First-principles data

compound & space group & case & functional & result \\
\hline
B$_{2}$FeMo$_{2}$ & P4/mbm, No. 127 & ε$_{biax}$ = +0.8% in the (110) plane & PBEsol & electronic DOS in a window of about ±0.2 eV centered on the Fermi energy 0.537 states/eV per atom; DOS spin polarization near E$_{F}$ -36.50 %; maximum site-projected spin moment 1.619 Bohr magnetons; strain energy E$_{s}$ 2.441 meV per atom; average in-plane normal stress (+ tensile, − compressive) 4.754 GPa \\
Pb$_{6}$SSe$_{4}$Te & Cm, No. 8 & under 4.5 GPa pressure & GAM & calculated direct band gap 0.425 eV \\